First-principles data

Task: estimate the GGA-PBE result for a Nb(Ti) center in Ba₄Ti₂PtO₁₀ in Cmce, orthorhombic (sublattice concentration 1/4).
Answer: substitution energy 1.5 eV

Task: estimate the PBE+D3(BJ) result for an As(O) center (next to 2 Ga) in InGaO₃ in Cm, monoclinic (sublattice concentration 1/18) (remark: doubtful: it includes the strain energy of another functional's geometry).
Answer: substitution energy 4.7 eV

Task: estimate the GGA-PBEsol result for a Ge(Al) center in CsAlO₂ in I4₁/amd, tetragonal (1-in-8 doping, with -1% equibiaxial strain parallel to (001)) (remark: doubtful: a missing or small moment may come from starting with too little spin, or none).
Answer: substitution energy 5.7 eV

Task: estimate the PET-OMat-S+D3(BJ) (machine-learned potential) result for a Ge(Al) center in ordered Sc₀.₇₅Al₀.₂₅N in R3̄m, rhombohedral (sublattice concentration 1/4).
Answer: substitution energy 3.1 eV

Task: estimate the PBE+D3(BJ) result for Br substituting for S in LiGaS2 in I-42d (1 in 16) (remark: doubtful: it includes the strain energy of another functional's geometry).
Answer: substitution energy 1.6 eV

Task: estimate the DFT-LDA result for a Ge(P) center (next to 3 Ga and 1 In) in InGa₅P₃As₃ in Pm, monoclinic (sublattice concentration 1/6) (remark: doubtful: it includes the strain energy of another functional's geometry).
Answer: substitution energy 1.3 eV

Task: estimate the MACE-MPA-0 (machine-learned potential) result for an In(Ge) center in W₂MoGeSi₅ in P1, triclinic (sublattice concentration 1/4).
Answer: substitution energy 2.0 eV

Task: estimate the PET-MAD-S 1.6 (machine-learned potential) result for a Ge(In) center in α′-Ag₃In in Pm3̄m, cubic (sublattice concentration 1/8).
Answer: substitution energy 0.8 eV

Task: estimate the PET-OMat-S (machine-learned potential) result for Sr substituting for Nd in LaNdH6 in R-3m (1 in 4).
Answer: substitution energy 0.8 eV

Task: estimate the PW91 result for an In(Zn) center in HgZnSeTe in R3m, rhombohedral (sublattice concentration 1/7) (remark: doubtful: it includes the strain energy of another functional's geometry).
Answer: substitution energy 0.2 eV

Q: What does GGA-PBE give for a S(As) center (site 4 of 5) in Al₇P₂As₅ in R3m, rhombohedral (sublattice concentration 1/15)?
A: The substitution energy is 0.3 eV.

Task: estimate the GGA-PBE result for Sb substituting for Sn in HfSnSi2O8 in I-4m2 (1 in 4).
Answer: substitution energy 1.6 eV